Calculated properties

monoclinic AlAuMg$_2$Pd (C2/c, no. 15) was studied in r2SCAN (remark: doubtful), where its ΔH$_{mix}$ relative to Mg$_2$Pd$_2$Al (Immm) and Mg$_2$Au$_2$Al (Immm) equals -18.54 meV/atom.